First-principles data

PBE predicts that a Ga atom occupying a Ge lattice site in hexagonal Zr₅Ge₃ (P6₃/mcm, hexagonal) (16.7% Ga doping) has a density of states within about 0.4 eV of the Fermi energy of 0.559 states/eV per atom. PBE gives tetragonal Sn₂AsP (P4/mmm, tetragonal) (remark: doubtful) a density of states within about 0.4 eV of the Fermi energy of 0.337 states/eV per atom. PBEsol predicts that a neutral vacant Mg site (3-fold site) in rhombohedral Mg₂Sn₂As₃ (R3m, rhombohedral) (28 atoms/cell) has a density of states within about 0.4 eV of the Fermi energy of 0.373 states/eV per atom. r²SCAN predicts that trigonal TaMoN₂ (P-3m1, trigonal) has a density of states within about 0.4 eV of the Fermi energy of 0.378 states/eV per atom. r2SCAN+rVV10 gives trigonal TaTi₅C₄Si₂ (P3m1, trigonal) a density of states within about 0.4 eV of the Fermi energy of 0.291 states/eV per atom. r²SCAN gives a neutral vacant Al site in orthorhombic Cu₃Al (Pmmm, orthorhombic) (32 atoms/cell) a density of states within about 0.4 eV of the Fermi energy of 0.284 states/eV per atom. PBEsol gives tetragonal EuLuV₂Se₈ (I-4m2, tetragonal) (remark: doubtful) a density of states within about 0.4 eV of the Fermi energy of 0.476 states/eV per atom and a degree of spin polarisation around E_F of 74.06 %. PBE gives a Pb atom occupying an Al lattice site (next to 10 Al and 2 Mo) in monoclinic MoAl₅ (C2/c, monoclinic) (sublattice concentration 1/30) a density of states within about 0.4 eV of the Fermi energy of 0.296 states/eV per atom. r²SCAN gives antiperovskite Sc₃InN a density of states within about 0.4 eV of the Fermi energy of 0.442 states/eV per atom. PBE+D3(BJ) gives I substituting for Se (site 2 of 2) in Hf2SSe2Te (P3m1) (25% I) a density of states within about 0.4 eV of the Fermi energy of 0.274 states/eV per atom. PBEsol gives a neutral vacant Al site in trigonal GaAlBi₂ (P3m1, trigonal) (36 atoms/cell) a density of states within about 0.4 eV of the Fermi energy of 0.244 states/eV per atom. PBE gives a Bi atom occupying a Ta lattice site in trigonal TiTaNb₂N₄ (P3m1, trigonal) (sublattice concentration 1/4) a density of states within about 0.4 eV of the Fermi energy of 0.324 states/eV per atom.